DFT results

Crystal & Space group & Method & Density [g/cm³] & Energy above competing phases [meV/atom] & Cohesive energy [eV/atom] & States at Fermi level [per eV per atom] \\
\hline
TiMnP & P$\bar{6}$2m & GGA-PBE & 5.90 & -99 & 5.26 & 0.60 \\